Li3ClI2 in No. 44, +1.5% (001) biaxial strain by r²SCAN+D3(BJ) -> computed minimum direct energy gap 4.894 eV